Computed values

Calculations on heavily tungsten-doped In2O3 (Ia-3) with 6.25% indium-site substitution (1.9×10²¹ cm⁻³) (ordered neutral dopants, site CN = 6 (O neighbors), undoped-host lattice (r2SCAN), site sym. 2, w/o SOC) with TASK on r²SCAN geometries (remark: not checked against measurements; another form is close in energy, and other methods may prefer it) yield a mean energy of the second-lowest majority-spin W d level in the conduction band (above the valence band edge) of 4.63 eV, a bottom of the second-lowest majority-spin W d level in the conduction band (above the valence band edge) of 4.56 eV, a top of the second-lowest majority-spin W d level in the conduction band (above the valence band edge) of 4.99 eV, a filling of the second-lowest majority-spin W d level in the conduction band of 0.0 % and a share on W of the second-lowest majority-spin W d level in the conduction band of 64 %.